Calculated properties

Task: estimate the r2SCAN+rVV10 with HSE06 band edges result for a BaTiO₃(010) [Amm2]/LaTaO₄(100) [P2₁/c] junction.
Answer: valence offset (film less substrate) 0.216 eV and conduction offset (film less substrate) -1.27 eV

Q: What does r2SCAN+rVV10 with HSE06 band edges give for Mg(0001) [P6₃/mmc] on a CaIn₂P₂(0001) [P6₃/mmc] substrate (remark: this method failed a lab check: a barrier's change between two metals on one substrate)?
A: The electron barrier is 0.948 eV and the hole barrier is 0.193 eV.

Task: estimate the r2SCAN+rVV10 result for RuGa₂(010) [Fddd] covered by HfN(100) [Fm-3m] (remark: this method failed a lab check: work of separation).
Answer: work of separation 2.62 J/m²

Task: estimate the r2SCAN+rVV10 result for MoSe₂(0001) [P6₃/mmc] covered by PbBrF(001) [P4/nmm].
Answer: work of separation 0.246 J/m², shortest distance across 3.65 Å and interface dipole -0.00934 eV